Calculated properties

Boltzmann equation in r2SCAN+rVV10 gives Rb2Mn3Te4 (Ibam, #72) (temperature: 300) a mode-averaged phonon linewidth normalized by frequency at room temperature in r2SCAN with van der Waals corrections of 2.0 % and a relative coherence contribution to the lattice thermal conductivity at room temperature (dispersion-corrected r2SCAN) of 11 %.
Boltzmann equation in r2SCAN+rVV10 predicts that Ca2CdBi2 (Pm, #6) (temperature: 300) has a mode-averaged phonon linewidth normalized by frequency at room temperature in r2SCAN with van der Waals corrections of 3.5 % and a relative coherence contribution to the lattice thermal conductivity at room temperature (dispersion-corrected r2SCAN) of 35 %.
Boltzmann equation in r2SCAN+rVV10 predicts that Mg8CuAg7Sb8 (F-43m, #216) has a mode-averaged phonon linewidth normalized by frequency at room temperature in r2SCAN with van der Waals corrections of 2.8 %.
Boltzmann equation in r2SCAN+rVV10 predicts that Rb2Mn3S4 (Ibam, #72) (temperature: 300) has a mode-averaged phonon linewidth normalized by frequency at room temperature in r2SCAN with van der Waals corrections of 1.6 % and a relative coherence contribution to the lattice thermal conductivity at room temperature (dispersion-corrected r2SCAN) of 8.00 %.
Boltzmann equation in r2SCAN+rVV10 predicts that HgGa2S2 (R-3m) (temperature: 300) has a mode-averaged phonon linewidth normalized by frequency at room temperature in r2SCAN with van der Waals corrections of 16.7 %.
Boltzmann equation in r2SCAN+rVV10 predicts that Ag2Cd3SiSe6 (Cc) (temperature: 300) has a mode-averaged phonon linewidth normalized by frequency at room temperature in r2SCAN with van der Waals corrections of 10.3 %.
Boltzmann equation in r2SCAN+rVV10 predicts that HfGeTe4 (Cm, #8) (temperature: 300) has a mode-averaged phonon linewidth normalized by frequency at room temperature in r2SCAN with van der Waals corrections of 1.3 % and a coherence fraction κC/(κP + κC) at room temperature from r2SCAN BTE calculations of 3.15 %.
Boltzmann equation in r2SCAN+rVV10 gives K3AgAl4O8 (P212121, #19) (temperature: 300) a mode-averaged phonon linewidth normalized by frequency at room temperature in r2SCAN with van der Waals corrections of 4.3 % and a relative coherence contribution to the lattice thermal conductivity at room temperature (dispersion-corrected r2SCAN) of 65 %.
Boltzmann equation in r2SCAN+rVV10 gives Ni2WMoSe4Cl4 (P-6m2, #187) (temperature: 300) a mode-averaged phonon linewidth normalized by frequency at room temperature in r2SCAN with van der Waals corrections of 0.6 % and a coherence fraction κC/(κP + κC) at room temperature from r2SCAN BTE calculations of 0.49 %.
Boltzmann equation in r2SCAN+rVV10 gives CsDyBi2Se5 (Pnma, #62) (temperature: 300) a mode-averaged phonon linewidth normalized by frequency at room temperature in r2SCAN with van der Waals corrections of 2.9 % and a relative coherence contribution to the lattice thermal conductivity at room temperature (dispersion-corrected r2SCAN) of 19 %.
Boltzmann equation in r2SCAN+rVV10 predicts that Ag2Ti2O2(AsO4)(PO4) (Pna21, #33) (temperature: 300) has a mode-averaged phonon linewidth normalized by frequency at room temperature in r2SCAN with van der Waals corrections of 4.4 % and a relative coherence contribution to the lattice thermal conductivity at room temperature (dispersion-corrected r2SCAN) of 67 %.
Boltzmann equation in r2SCAN+rVV10 gives Cs2CdSiO4 (C2221, #20) (temperature: 300) a mode-averaged phonon linewidth normalized by frequency at room temperature in r2SCAN with van der Waals corrections of 12.9 %.
Boltzmann equation in r2SCAN+rVV10 gives rhombohedral Sb2Se3 (temperature: 300) a mode-averaged phonon linewidth normalized by frequency at room temperature in r2SCAN with van der Waals corrections of 11.3 %.
Boltzmann equation in r2SCAN+rVV10 gives CuHg2GaTe4 (I-4) (temperature: 300) a mode-averaged phonon linewidth normalized by frequency at room temperature in r2SCAN with van der Waals corrections of 4.3 % and a coherence fraction κC/(κP + κC) at room temperature from r2SCAN BTE calculations of 6.42 %.